Calculated properties

Task: estimate the DD-PBE0 on HSE06 geometries result for the complex formed by a substitutional Cl impurity at the O site and a substitutional Sc impurity at the Zr site (Cl_{O}–Sc_{Zr}) in monoclinic ZrO2 (P21/c, #14) (charge -1, spin 1/2, on the O site with 3 Zr at a mean 2.09 Å, about C1 symmetry, nucleus: Zr with 7 O at 2.03 to 2.30 Å, 4.0 Å from the atom with the most spin) (remark: not checked against measurements).
Answer: quadrupole coupling eQVzz/h of ⁹¹Zr -27.4 MHz